Calculations on the surface reaction COH_ads → CO_ads + H_ads on single-crystal Mo(111) with harmonic transition-state theory on optB88-vdW//rev-vdW-DF2 (remark: the same calculation in rev-vdW-DF2 missed its lab check on barriers) yield a log₁₀ of the forward rate constant kf (s⁻¹) at 200 °C of 10.6, a log₁₀ of the forward rate constant kf (s⁻¹) at 300 °C of 11.1, a log₁₀ of the forward rate constant kf (s⁻¹) at 400 °C of 11.4 and a log₁₀(k_−1/s⁻¹), reverse step, per site with θ = 1 for each reacting adsorbate, T = 300 °C of 1.0.